First-principles data

Task: estimate the r²SCAN on r²SCAN+rVV10 geometries result for a surface Hf atom (bonded to 6 O, and to C and Zn of the adsorbate; 1.6 Å below the adsorbate-free surface's top heavy atom) beside intact adsorbed ZnMe2 on hydroxylated monoclinic HfO2(-111), with 2.3 terminal OH and 2.3 bridging OH per nm² (coverage 0.76 per nm²).
Answer: atoms-in-molecules (AIM) charge on Hf in the ground state 2.62 e and QTAIM charge of Hf in the presence of the core hole, including the hole's charge 2.72 e